Computed values

Formula, Space group, Functional, Net magnetic moment [μB per atom]
Sr2YFe3O9, P-3m1, PBEsol, 0.63